CuHf4N3 (R-3m) by DFT (r2SCAN) → calculated band-gap energy 0.00 eV
Sr3V5O12 (Ia-3d) by hybrid DFT (HSE06) → calculated band-gap energy 1.71 eV